First-principles data

| compound | space group | case | method | remark | result |
|---|---|---|---|---|---|
| ZrNiAuAl | P-3m1 | (11-20) surface, 10.6 Å film | r2SCAN+rVV10 | - | density of electronic states g(E) within roughly 0.2 eV on either side of the Fermi level 0.569 states/eV per atom |
| Pd2NiAu3Sn6 | C2/m | (110) surface plane, 8.1 Å thin film | r2SCAN | - | density of electronic states g(E) within roughly 0.2 eV on either side of the Fermi level 0.508 states/eV per atom |
| CrIr2Zn | P4/mmm | (110) surface plane, 9.6 Å thin film | r2SCAN | - | density of electronic states g(E) within roughly 0.2 eV on either side of the Fermi level 0.667 states/eV per atom |
| Cs2BiF6 | P-3m1 | (10-10) surface plane, 16.8 Å thin film | r2SCAN | doubtful: the average over energy may be far from the value at the Fermi level itself, and can even change the other way | density of electronic states g(E) within roughly 0.2 eV on either side of the Fermi level 0.565 states/eV per atom |
| SrGaSi | P-6m2 | (11-20) surface plane, 10.4 Å thin film | PBEsol | - | density of electronic states g(E) within roughly 0.2 eV on either side of the Fermi level 0.404 states/eV per atom |
| TiCoSi4 | R-3m | (11-20) surface plane, 3.6 Å thin film | HSEsol | - | density of electronic states g(E) within roughly 0.2 eV on either side of the Fermi level 0.333 states/eV per atom |
| Sc4PtCu2Al | R-3m | (11-20) surface plane, 11.5 Å thin film | r2SCAN+SOC | - | density of electronic states g(E) within roughly 0.2 eV on either side of the Fermi level 0.731 states/eV per atom |
| TiRh5Zn2 | I4/mmm | (100) surface plane, 5.9 Å thin film | LDA | - | density of electronic states g(E) within roughly 0.2 eV on either side of the Fermi level 1.098 states/eV per atom |
| Ta5Sb4 | I4/m | (001) surface plane, 7.0 Å thin film | HSE06 | - | density of electronic states g(E) within roughly 0.2 eV on either side of the Fermi level 0.592 states/eV per atom |
| Nb2V3Fe | P63/mmc | (10-10) surface plane, 8.6 Å thin film | r2SCAN+rVV10 | - | density of electronic states g(E) within roughly 0.2 eV on either side of the Fermi level 1.187 states/eV per atom |
| La4Sc | I4/mmm | - | r2SCAN+SOC | - | density of electronic states g(E) within roughly 0.2 eV on either side of the Fermi level 1.409 states/eV per atom |
| RuPdGa2 | P4/mmm | (110) surface plane, 4.3 Å thin film | HSE06 | doubtful | density of electronic states g(E) within roughly 0.2 eV on either side of the Fermi level 0.570 states/eV per atom |
| Mo4AlS8 | I-4m2 | (001) surface, 9.7 Å film | LDA | - | density of electronic states g(E) within roughly 0.2 eV on either side of the Fermi level 0.417 states/eV per atom; highest spin moment of any atom 0.000 μB |
| WPt2Ni | - | (100)-oriented slab, ~10 Å slab cut parallel to {110} of the tetragonal parent structure, with Pd occupying the outermost Ni sites | GAM | - | density of electronic states g(E) within roughly 0.2 eV on either side of the Fermi level 0.737 states/eV per atom |
| Mn3Ge | Pm-3m | (311) surface plane, 5.4 Å thin film | PBEsol | doubtful | density of electronic states g(E) within roughly 0.2 eV on either side of the Fermi level 1.015 states/eV per atom; spin polarization ratio near the Fermi energy 11.64 %; highest spin moment of any atom 3.215 μB |
| YAuBi2 | - | (101)-oriented slab, ~8 Å slab cut parallel to {112} of the tetragonal parent structure, with Sb occupying the outermost Bi sites | BEEF-vdW | - | density of electronic states g(E) within roughly 0.2 eV on either side of the Fermi level 0.475 states/eV per atom |